DFT results

1. orthorhombic ZnFe(O2)F5 (Imma, No. 74): r²SCAN+U EFG Vzz (O) 15.1 ×10²¹ V/m², (Vxx − Vyy)/Vzz at the O site 0.09, magnitude of CQ(O) 9.37 MHz, O NQR frequency ν_NQR (highest line) 2.81 MHz
2. orthorhombic Hf4ZrTi3 (Pmm2, No. 25): r2SCAN EFG Vzz (Zr) 2.42 ×10²¹ V/m², (Vxx − Vyy)/Vzz at the Zr site 0.26, magnitude of CQ(Zr) 10.3 MHz, Zr NQR frequency ν_NQR (highest line) 3.04 MHz
3. orthorhombic LiHgSeI (Pmma, No. 51): r²SCAN+rVV10 EFG Vzz (Li) -0.072 ×10²¹ V/m², (Vxx − Vyy)/Vzz at the Li site 0.75, magnitude of CQ(Li) 0.069 MHz, Li NQR frequency ν_NQR (highest line) 0.038 MHz, EFG Vzz (Se) -32.6 ×10²¹ V/m², (Vxx − Vyy)/Vzz at the Se site 0.31
4. cubic Ba12Ag6Al (Im-3, No. 204): r2SCAN EFG Vzz (Al) 0.00 ×10²¹ V/m²
5. tetragonal SrMnC (P4/nmm, No. 129): r²SCAN+rVV10 EFG Vzz (Sr) -9.71 ×10²¹ V/m², (Vxx − Vyy)/Vzz at the Sr site 0.00, magnitude of CQ(Sr) 71.6 MHz, Sr NQR frequency ν_NQR (highest line) 11.9 MHz, EFG Vzz (Mn) 5.47 ×10²¹ V/m², (Vxx − Vyy)/Vzz at the Mn site 0.00
6. tetragonal Y2MgPd2 (P4/mbm, No. 127): r2SCAN EFG Vzz (Y) 3.56 ×10²¹ V/m², (Vxx − Vyy)/Vzz at the Y site 0.21, EFG Vzz (Mg) 1.04 ×10²¹ V/m², (Vxx − Vyy)/Vzz at the Mg site 0.00, magnitude of CQ(Mg) 5.00 MHz, Mg NQR frequency ν_NQR (highest line) 1.50 MHz
7. tetragonal La2Zr2O5S2 (I4/mmm, No. 139): r2SCAN EFG Vzz (La) 2.49 ×10²¹ V/m², (Vxx − Vyy)/Vzz at the La site 0.00, magnitude of CQ(La) 12.4 MHz, La NQR frequency ν_NQR (highest line) 2.66 MHz, EFG Vzz (Zr) 4.65 ×10²¹ V/m², (Vxx − Vyy)/Vzz at the Zr site 0.00
8. trigonal Hg3SiO2F6 (P-3m1, No. 164): r²SCAN+rVV10 EFG Vzz (Si) 0.23 ×10²¹ V/m², (Vxx − Vyy)/Vzz at the Si site 0.00, EFG Vzz (O) -10.0 ×10²¹ V/m², (Vxx − Vyy)/Vzz at the O site 0.00, magnitude of CQ(O) 6.20 MHz, O NQR frequency ν_NQR (highest line) 1.86 MHz